Computed values

Within PBEsol+DMFT, tetragonal Mn2Fe3Al [P4/mmm, No. 123] (at the lattice parameters of Ti2Fe3Al) is found to have a largest long-lived d-shell local moment in the paramagnetic state of 2.517 μ_B and a maximum instantaneous local moment of a d shell of 3.007 μ_B.
Within PBEsol+DMFT, tetragonal WCo4 [I4/m, No. 87] is found to have a largest long-lived d-shell local moment in the paramagnetic state of 0.380 μ_B, a maximum instantaneous local moment of a d shell of 1.496 μ_B and an effective mass enhancement of 1.634.
Within PBEsol+DMFT, Fe2CoPd9 [P4/mmm] (+6.75% shear strain between [001] and [100]) is found to have a largest long-lived d-shell local moment in the paramagnetic state of 2.980 μ_B and a maximum instantaneous local moment of a d shell of 3.089 μ_B.
Within PBEsol+DMFT, monoclinic VSn2S4Se2 [C2/m, No. 12] is found to have a largest long-lived d-shell local moment in the paramagnetic state of 1.182 μ_B, a maximum instantaneous local moment of a d shell of 2.004 μ_B and an effective mass enhancement of 1.961.